Within PET-MAD-S 1.6 (machine-learned potential), Ba3SrAg [Pm-3m] is found to have an E_f of 0.0 eV atom⁻¹.
Within rev-vdW-DF2, a freestanding sheet of ordered In0.5Ga0.5S [P63mc] (3L) is found to have a cleavage energy Ecl of 0.3 J/m².
Within r2SCAN meta-GGA, the Co4Pt3Pd2Ni(110) surface [P4/mmm] (slab thickness = 7.5 Å) is found to have a total magnetic moment per atom of 1.1 Bohr magnetons per atom.
Within mBEEF, the (11-20) surface of MgZnS2 [P3m1] (5.8 Å film) is found to have an ionization potential of 6.7 eV.
Within DFT (PBEsol), the VRh2Pt(100) surface [Ama2] (slab thickness = 8.6 Å) is found to have a density of electronic states g(E) within roughly 0.2 eV on either side of the Fermi level of 1.122 states/eV per atom.
Li2IrCl6 [R-3] was studied in rev-vdW-DF2, where its calculated bandgap energy equals 0.0 eV.
A thin (11-20)-oriented layer of LaIrZn (approximately 11 Å thick, with Ru on the outermost Ir sites) was studied in HSE03, where its calculated bandgap energy equals 0.0 eV.
FePt5 [C2/m] was studied in DFT (PBEsol), where its density of electronic states g(E) within roughly 0.4 eV on either side of the Fermi level equals 1.031 states/eV per atom, its spin polarisation near the Fermi level equals -13.62 % and its highest spin magnetic moment among all atomic sites equals 3.131 μ_B.
The neutral cesium vacancy (V_Cs) in Cs2FeNiC6N6 [Fm-3m] (32-atom supercell) was studied in DFT (PBEsol), where its total spin magnetic moment of the cell equals 5 μ_B and its highest spin magnetic moment among all atomic sites equals 1.690 μ_B.
Within r2SCAN meta-GGA, Tl2InWO3F3 [R3] is found to have a strong-absorption onset (α = 10 μm⁻¹) of 3.102 eV, an optical reflectance for 589 nm light of 15.43 %, a 589 nm refractive index of 2.294, an absorption index k at 589 nm of 0.000, a 193 nm refractive index of 2.221 and an absorption index k at 193 nm of 1.288.
Within r2SCAN+SOC, B20 PtAl [P213] (remark: doubtful) is found to have a density of electronic states g(E) within roughly 0.4 eV on either side of the Fermi level of 0.185 states/eV per atom.
An indium atom occupying a mercury lattice site (In_Hg) in K2HgSnSe4 [I-42m] (substitution level 1/4) was studied in PET-OMat-S (machine-learned potential), where its ΔE_sub equals -0.7 eV.
MnAl3 [I4/mmm] was studied in HSE06 hybrid DFT, where its density of electronic states g(E) within roughly 0.4 eV on either side of the Fermi level equals 0.348 states/eV per atom, its spin polarisation near the Fermi level equals 2.42 % and its highest spin magnetic moment among all atomic sites equals 3.475 μ_B.
Mg2Sn2GeO8 [C2] was studied in MS2 (remark: doubtful: it includes the strain energy of another functional's geometry), where its mixing energy relative to Mg2Ge3O8 and Mg2Sn3O8 in the C2/m structure equals 16.16 meV per atom.
Within SOGGA11, BaMgIn2Ga2 [P-3m1] is found to have a density of electronic states g(E) within roughly 0.4 eV on either side of the Fermi level of 0.505 states/eV per atom and a mixing energy relative to BaMgGa4 and BaMgIn4 in the P6/mmm structure of 18.27 meV per atom.
Neutral interstitial scandium (Sc_i) in Sc2Ni5Cu5 [Pmmm] (24-atom supercell, referenced to the pure elements) was studied in DFT (PBEsol), where its E_f equals 0.6 eV.